Computed values

According to PBEsol ΔSCF on r²SCAN+rVV10 geometries, a C atom (in C4H10Ga; bonded to 3 H and C; C-C 1.54 Å) of the adsorbed product of the step O-H* + GaEt3 → O-GaEt2* + C2H6 on hydroxylated (010) face of beta-Ga$_2$O$_3$ bearing 5.8 terminal and 5.8 bridging OH groups per square nanometer (adsorbed at an areal density of 0.73/nm²) (remark: not checked against measurements; the product may have lower forms) has a core-level C 1s binding-energy shift (relative to C bonded to 3 H and C in gaseous GaEt3) of -0.86 eV.